Al2Zr5C3 [R-3m] (in the Ti5Al2C3 lattice) was studied in r2SCAN, where its average distance from each atom to its closest neighbor equals 2.286 Å and its Zr-site bond distance averaged over the first neighbor shell equals 2.185 Å.

Within PBEsol, AuUSb2 [P4/nmm] (under biaxial strain of +3% in the (001) plane, other dimensions fixed) is found to have an average distance from each atom to its closest neighbor of 3.052 Å, a minimum first-shell distance around U of 3.208 Å and a longest U–neighbour distance in the first coordination sphere of 3.304 Å.

Within r2SCAN, NiSi2 [C2/m] (on the lattice of PtSi2) is found to have an average distance from each atom to its closest neighbor of 2.444 Å and a Ni-site bond length averaged over the 9 nearest neighbours of 2.563 Å.

Au4Ag4Ge [I4/mmm] (on the lattice of Au4Ag4Sn) was studied in r2SCAN, where its average distance from each atom to its closest neighbor equals 2.917 Å and its Ge-site bond length averaged over the 12 nearest neighbours equals 2.949 Å.